Computed values

PBE run on Al2AsBi (space group P3m1), neutral As self-interstitial (As_i), periodic cell with 36 atoms finished: largest host-atom relaxation distance = 1.388 angstrom
PBEsol run on A-cerium(III) oxide, neutral Cu interstitial defect (Cu_i), periodic cell with 30 atoms finished: largest host-atom relaxation distance = 0.100 angstrom
PBEsol run on Li6ZnCl8 (space group Fm-3m), neutral Cl interstitial, 30-atom cell finished: largest host-atom relaxation distance = 1.814 angstrom
PBEsol run on CuAl2-type chromium diantimonide, neutral Li interstitial defect (Li_i), periodic cell with 24 atoms finished: largest host-atom relaxation distance = 0.341 angstrom
PBE run on OS3Zn4 (space group P-43m), neutral H interstitial defect (H_i), periodic cell with 32 atoms finished: largest host-atom relaxation distance = 0.945 angstrom
PBE run on yttrium niobate (space group P2/c), neutral H interstitial defect (H_i), periodic cell with 24 atoms finished: largest host-atom relaxation distance = 0.230 angstrom
PBE run on GaAlP2 (space group R3m), neutral Ga interstitial, 28-atom cell finished: largest host-atom relaxation distance = 0.288 angstrom
PBE run on potassium hexafluorotitanate (space group P-3), neutral F self-interstitial (F_i), periodic cell with 27 atoms finished: largest host-atom relaxation distance = 0.680 angstrom
PBE run on B19′ NiTi, neutral B interstitial defect (B_i), (010)-oriented, in-plane biaxial strain of -1.5%, supercell size 24 atoms finished: largest host-atom relaxation distance = 0.352 angstrom
PBE run on zirconium nitride (space group I4/mmm), neutral H interstitial defect (H_i), (001)-oriented, in-plane biaxial strain of -3%, supercell size 32 atoms finished: largest host-atom relaxation distance = 0.134 angstrom
r²SCAN run on NbP2Ta (space group Cm), neutral Ta self-interstitial (Ta_i), periodic cell with 36 atoms finished: largest host-atom relaxation distance = 1.600 angstrom
PBEsol run on Zn2STe (space group P3m1), neutral H interstitial, 36-atom cell finished: largest host-atom relaxation distance = 0.943 angstrom
PBEsol run on HZO (space group P21/m), neutral vacant O site (VO) (site 1 of 4), periodic cell with 24 atoms finished: largest host-atom relaxation distance = 0.117 angstrom
PBEsol run on Al3BGa2N6 (space group P31m), neutral O interstitial defect (O_i), periodic cell with 36 atoms finished: largest host-atom relaxation distance = 0.537 angstrom
LDA run on AgTi (space group P4/nmm), neutral C interstitial defect (C_i), periodic cell with 32 atoms finished: largest host-atom relaxation distance = 0.221 angstrom
PBE run on GeSeSnTe (space group R3m), neutral Cu interstitial defect (Cu_i), periodic cell with 28 atoms finished: largest host-atom relaxation distance = 0.607 angstrom
r²SCAN run on Ge2SiN4 (space group I-42d), neutral Li interstitial, 28-atom cell finished: largest host-atom relaxation distance = 0.219 angstrom
PBEsol run on CN4Nb5 (space group I4/m), neutral O interstitial defect (O_i), periodic cell with 30 atoms finished: largest host-atom relaxation distance = 0.464 angstrom
PBEsol run on Ge3Si (space group P-1), neutral H interstitial defect (H_i), periodic cell with 32 atoms finished: largest host-atom relaxation distance = 0.491 angstrom
r²SCAN run on Mg8S4Se3Te (space group P3m1), neutral Te self-interstitial (Te_i), periodic cell with 48 atoms finished: largest host-atom relaxation distance = 1.772 angstrom
PBE run on zirconium(IV) nitride (space group I41/amd), neutral F interstitial defect (F_i), periodic cell with 28 atoms finished: largest host-atom relaxation distance = 2.150 angstrom
r²SCAN run on LaTh3Zn2 (space group Fmm2), neutral Zn vacancy, 24-atom cell finished: largest host-atom relaxation distance = 0.121 angstrom
PBEsol run on SrZn13 (space group Fm-3c), neutral Zn self-interstitial (Zn_i), periodic cell with 28 atoms finished: largest host-atom relaxation distance = 1.123 angstrom
PBE run on body-centered cubic tantalum, neutral H interstitial defect (H_i), periodic cell with 32 atoms finished: largest host-atom relaxation distance = 0.066 angstrom